Crystal	Space group	Case	Functional	Work function [eV]
AsLaRh2Sb(100) slab	P4/nmm, tetragonal	thickness t = 4.4 Å	GGA-PBEsol	3.90
Zr4C2SbS	P-6m2	(11-20) surface, 5.1 Å film	vdW-DF2	3.59
AlCoFe4(101) slab	P4/mmm, tetragonal	thickness t = 10.7 Å	GGA-PBEsol	4.27
CoGa3La3Sn2(10-10) slab	P-62m, hexagonal	thickness t = 6.4 Å	r²SCAN	3.44